crystal	symmetry	system	functional	remark	result
monoclinic hafnia	-	Ta_Hf-In_Hf, charge 0, atom: Ta with 7 O at 1.93 to 2.22 Å, part of the defect	r2SCAN ΔSCF	such values missed their lab check, which had only other elements; the frozen core may make Ta's shifts 10 to 20% too large	Ta 4f BE shift referenced to the tantalum-on-hafnium defect with charge +1 -0.32 eV; initial-state Ta 4f binding-energy shift with respect to the Ta_Hf defect with charge +1 -0.32 eV; core-hole screening contribution to the Ta 4f binding-energy shift with respect to substitutional Ta_Hf with charge +1 0.00 eV
monoclinic ZrO2	P21/c	Ca on Zr's site next to Ta on Zr's site, charge -1, atom: Ta with 7 O at 1.86 to 2.26 Å, part of the defect	PBEsol ΔSCF on r2SCAN geometries	such values missed their lab check, which had only other elements; the frozen core may make Ta's shifts 10 to 20% too large	Ta 4f BE shift referenced to the tantalum-on-zirconium defect with charge +1 -0.45 eV
monoclinic HfO2(001) between TaC(001) electrodes	-	Ta atom (bonded to 5 C at 2.15 to 2.29 Å; 2.4 Å from the defect's centre; 4.4 Å into the electrode from the electrode's outer plane) at a C vacancy (4.4 Å into the electrode from the electrode's outer plane) in a stack	LAK ΔSCF on r2SCAN geometries	atoms' shifts narrowly missed their lab check; one small model of the interface; the stack has a lower, rebuilt form	E_B(Ta 4f, with defect) − E_B(Ta 4f, same atom without defect) -0.23 eV